WC-type TaC in P-6m2, No. 187 / PBE / density of electronic states g(E) within roughly 0.4 eV on either side of the Fermi level 0.756 states/eV per atom
Cu₃Pt₂Ir in P3m1, No. 156 / r2SCAN (remark: doubtful: it includes the strain energy of another functional's geometry) / enthalpy of formation 0.00 eV per atom
Pd2AsPBr2 in P21 / PBE / enthalpy of formation -0.19 eV per atom
ScGaS3, sheet, two layers, parallel, S over a deeper S / LDA (remark: doubtful: the k-mesh, or the interpolation on it, may be too coarse) / E_vac − EF 3.95 eV
Bi₂MnTe₄, 2D sheet, bilayer, parallel stacking, Te over Bi / PBE+rVV10L+U / IP 4.70 eV
δ-HfN / LDA / density of electronic states g(E) within roughly 0.4 eV on either side of the Fermi level 0.287 states/eV per atom
Ni₆MoCr in Pmm2, No. 25, (1,1) superlattice / r2SCAN (remark: doubtful: it includes the strain energy of another functional's geometry) / enthalpy of formation 0.00 eV per atom
NiPtGeSi in Pm, No. 6 / AM05 (remark: doubtful: it includes the strain energy of another functional's geometry) / enthalpy of formation -0.55 eV per atom
Hf2MoWN4 in P-6m2, 2 + 2 superlattice / PBE / mass density 13.19 g/cc / mean nearest-neighbour distance 2.194 Å / unit cell dimension a 2.985 Å / c-axis lattice parameter 22.61 Å / mean nearest-neighbour (NN) distance of molybdenum for a coordination number of 6 2.173 Å / mean nearest-neighbour (NN) distance of tungsten for a coordination number of 6 2.159 Å
MoSe₂, 2D sheet, two monolayers stacked with a 180° twist, selenium above molybdenum / LDA / CBM depth below vacuum 4.23 eV
ordered Mg₀.₂₅Cd₀.₂₅Zn₀.₅S₀.₇₅Te₀.₂₅ in Pmm2, No. 25, (1,1) superlattice / PBE+D3(BJ) (remark: doubtful: it includes the strain energy of another functional's geometry) / enthalpy of formation -0.82 eV per atom
TaNbCN in P3m1, 1 + 1 superlattice / LDA (remark: doubtful: it includes the strain energy of another functional's geometry) / enthalpy of formation -0.96 eV per atom